| Compound | Case | Theory | Remark | Activation barrier from the separately adsorbed reactants [eV] |
|---|---|---|---|---|
| reaction Rh(Cp)* + H* → Rh* + CpH* on Rh(100) | - | r2SCAN+rVV10//rev-vdW-DF2 | the same calculation in rev-vdW-DF2 missed its lab check; only an estimate, as no saddle converged | 1.53 |
| reaction Ir(EtCp)(chd)* + H* → Ir(chd)* + EtCpH* on Ir(211) | EtCpH: 1-ethylcyclopentadiene, chd: 1,3-cyclohexadiene | rev-vdW-DF2 | this method missed its lab check; an adsorbate's ring lies on the surface, and has nearly left its metal; close to its periodic image, so may depend on the cell's size; a lower path, on which other bonds change too, may exist; a much lower path may exist; only an estimate, as no saddle converged | 2.18 |
| surface reaction Al(CH3)2* + ZrBr4* → Al(CH3)2Br* + ZrBr3* on Al-terminated D0_23-ZrAl3(110) | - | RPBE//rev-vdW-DF2 | - | 0.73 |
| MoOF4* + Zn* → MoOF3* + ZnF* on Mo(110) (14.3 Zn/nm² precoverage) | A = 1.12 nm² | RPBE//rev-vdW-DF2 | the barrier may be too low, as DFT didn't follow the whole path; DFT didn't follow the whole path | 0.04 |
| Ru(CO)5* + O* → Ru(CO)4* + CO2* on Ru(0001) (5.0 O/nm² precoverage) | A = 1.59 nm² | rev-vdW-DF2 | this method missed its lab check on clean surfaces' barriers; a ligand is bound by another atom than usual; an adsorbed state may be short-lived; the barrier may be far too high, as the path may not begin at the reactant's lowest pose | 2.33 |